Simulation summary

Calculations on monoclinic Tl2PbIn2S5 (thallium lead indium sulfide) (space group Cm, no. 8) with r²SCAN yield a D_calc of 6.51 g/cm³ and an atomization energy per atom of 3.32 eV/atom. Calculations on rhombohedral Mo4P3Te2 (space group R3m, no. 160) with optB88-vdW yield a D_calc of 7.41 g/cm³, an E_hull (compound itself excluded from the hull) of 43 meV per atom and a density of states at the Fermi level of 0.33 per eV per atom. With r²SCAN, we obtain for triclinic PbBi6O12 (lead bismuth oxide) (space group P-1, no. 2) a D_calc of 9.35 g/cm³ and an atomization energy per atom of 3.81 eV/atom. Calculations on monoclinic CsGe8H (space group P2/m, no. 10) with r²SCAN yield a D_calc of 4.98 g/cm³, an E_hull (compound itself excluded from the hull) of 13 meV per atom and an atomization energy per atom of 3.47 eV/atom. With r²SCAN, we obtain for rhombohedral AlTiN2 (aluminum titanium nitride) (space group R-3m, no. 166) a D_calc of 4.79 g/cm³, an E_hull (compound itself excluded from the hull) of 216 meV per atom, an atomization energy per atom of 6.03 eV/atom and a density of states at the Fermi level of 0.32 per eV per atom. Calculations on orthorhombic Au5CdSi (gold cadmium silicide) (space group Cmcm, no. 63) with r²SCAN yield a D_calc of 14.83 g/cm³, an E_hull (compound itself excluded from the hull) of 104 meV per atom, an atomization energy per atom of 3.26 eV/atom and a density of states at the Fermi level of 0.28 per eV per atom. Calculations on cubic MgNiTe (magnesium nickel telluride) (space group F-43m, no. 216) with r²SCAN yield a D_calc of 6.29 g/cm³, an E_hull (compound itself excluded from the hull) of 217 meV per atom, an atomization energy per atom of 3.37 eV/atom and a density of states at the Fermi level of 0.01 per eV per atom. Calculations on BiTeF (space group R-3m) with r²SCAN yield a D_calc of 7.42 g/cm³, an E_hull (compound itself excluded from the hull) of 109 meV per atom and an atomization energy per atom of 3.01 eV/atom.